DFT results

With PET-OMAD-S (machine-learned potential), we obtain for beryllium mercury zinc sulfide (BeHgZn3S5) (#44) a bulk modulus of 76 GPa. With DFT-PBEsol, we obtain for scandium titanium nitride (ScTi2N3) (#164) a density of states within about 0.2 eV of the Fermi level of 0.321 states/eV per atom, a shear modulus (Hill average) of 190.6 GPa, a Young's modulus (Hill average) of 462.9 GPa, an elastic constant C11 of 512.5 GPa, an elastic constant C12 of 133.4 GPa and an elastic constant C13 of 158.5 GPa.